Computed values

- Al$_3$InPt$_2$Sc$_2$ (space group Cm): r2SCAN meta-GGA energy of formation -0.97 eV/atom
- Cu$_2$ScKP$_2$ (space group P-3m1): r2SCAN meta-GGA energy of formation -0.80 eV/atom
- GaNi$_2$La$_4$Ge$_4$ (space group C2/m): r2SCAN meta-GGA energy of formation -0.78 eV/atom
- C$_{16}$H$_{11}$ClN$_2$OS$_2$ (space group P-1): r2SCAN+rVV10 energy of formation 0.00 eV/atom
- ZrMnCsS$_3$ (space group Cmcm): r2SCAN+rVV10 energy of formation -1.59 eV/atom
- Cs2KZrF6 (space group R-3): r2SCAN meta-GGA energy of formation -3.32 eV/atom
- Rh$_3$MnHf$_4$ (space group P4/mmm): r2SCAN meta-GGA energy of formation -0.70 eV/atom
- Sc7PtCl12 (space group #148): r2SCAN meta-GGA energy of formation -2.14 eV/atom
- CoTa$_2$As (space group P2$_1$/m): r2SCAN meta-GGA energy of formation -0.38 eV/atom
- Ba3Sr8Ca (space group P-31m): r2SCAN meta-GGA energy of formation 0.00 eV/atom
- Tc$_2$MnRbO$_8$ (space group P-3): r2SCAN meta-GGA energy of formation -1.74 eV/atom
- PdRh$_6$Cr$_2$ (space group C2/m): r2SCAN meta-GGA energy of formation -0.07 eV/atom
- CePbKBr$_6$ (space group P-31c): r2SCAN+U energy of formation -1.80 eV/atom
- yttrium phosphate (space group Cmcm): r2SCAN meta-GGA energy of formation -3.28 eV/atom
- MnCmOTe$_2$ (space group C2/m): r2SCAN meta-GGA energy of formation -1.68 eV/atom
- Ga$_4$Cu$_4$Ti$_3$ (space group Immm): r2SCAN meta-GGA energy of formation -0.33 eV/atom
- Ga$_2$ScBr$_5$ (space group C2/c): r2SCAN+rVV10 energy of formation -1.21 eV/atom
- BiInSr$_2$N (space group P4/mmm): r2SCAN+rVV10 energy of formation -0.76 eV/atom
- Rb$_2$GeTeSe$_2$ (space group C2/m): r2SCAN+rVV10 energy of formation -0.94 eV/atom
- IrTaLa (space group P4/nmm): r2SCAN meta-GGA energy of formation -0.59 eV/atom
- RePaCo$_2$O$_8$ (space group Cmmm): r2SCAN+U energy of formation -2.23 eV/atom
- Hg$_3$Zr$_5$ (space group P4/mmm): r2SCAN meta-GGA energy of formation -0.21 eV/atom
- LaAu4Si2 (space group Cmmm): r2SCAN meta-GGA energy of formation -0.53 eV/atom
- Y2IrZn16 (space group R3m): r2SCAN meta-GGA energy of formation -0.31 eV/atom
- Y$_5$O$_4$F$_7$ (space group Aea2): r2SCAN meta-GGA energy of formation -4.27 eV/atom
- YRuZn (space group Pnma): r2SCAN meta-GGA energy of formation -0.32 eV/atom
- LaMoP$_2$O$_8$ (space group P-3m1): r2SCAN+U energy of formation -2.82 eV/atom
- In$_6$PdSb$_2$ (space group P-62m): r2SCAN+rVV10 energy of formation -0.14 eV/atom
- PtPd$_9$La$_3$B$_2$ (space group P-3m1): r2SCAN meta-GGA energy of formation -0.68 eV/atom
- Nb2Mn3Si (space group P63/mmc): r2SCAN meta-GGA energy of formation -0.31 eV/atom
- AlCaKTe$_3$ (space group Cmcm): r2SCAN+rVV10 energy of formation -1.24 eV/atom
- La4PSe2S (space group P2/m): r2SCAN+rVV10 energy of formation -2.26 eV/atom